Calculated properties

interstitial H near the interface of amorphous Al2O3 on β-Ga2O3(-201), 0.0 Å into the β-Ga2O3 from interface 2, bonded to 1 O at charge +1, bonded to 1 Ga at charge -1
functional: HISS
remark: one site in one model; a metastable level in HSE06; the H stays a proton, with its electrons on the stack's own atoms; its depth differs with its charge; the same calculation in HSE06 missed its lab check
transition level above valence band of β-Ga2O3 (0/-1): 3.58 eV

oxygen vacancy close to the interface between amorphous SiO₂ and (-201) β-Ga₂O₃, 1.4 Å into the amorphous SiO2 from interface 1, at a site bonded to 2 Si
functional: HSE
remark: one site in one model; not converged with the cell's size; this method missed its lab check
transition level above valence band of β-Ga2O3 (+2/0): 3.28 eV
transition level below conduction band of β-Ga2O3 (+2/0): 0.91 eV
transition level above valence band of amorphous SiO2 (+2/0): 4.10 eV
transition level below conduction band of amorphous SiO2 (+2/0): 3.37 eV